Simulation summary

## P63/mmc Dy(10-11) on Pnma Sr2Sn(101)
r2SCAN+rVV10 results
d_min (film–substrate): 3.07 Å
interface dipole: 0.63 eV

## CoSi2(110)/InAs(110)
r2SCAN+rVV10 results
d_min (film–substrate): 2.37 Å
interface dipole: 0.47 eV